Calculated properties

Al6Ni3Cu in Amm2, No. 38 was studied in DFT-HSE06, where its volume equals 12.8 A^3/atom.
Within DFT-HSE06, a Na dopant on a Cu site (site 1 of 2) in kesterite-type copper zinc germanium sulfide (1-in-10 replacement) is found to have a ΔE_sub of -0.80 eV.
Within DFT-PBEsol, the (100) surface of La2Ir2Pt2P3 in I-4m2 (6.1 Å film) is found to have a vacuum work function of 4.10 eV.
The (110) surface of Fe4NiAl5 in P4/mmm (4.0 Å film) was studied in BEEF-vdW, where its theoretical VBM–CBM gap equals 0.00 eV.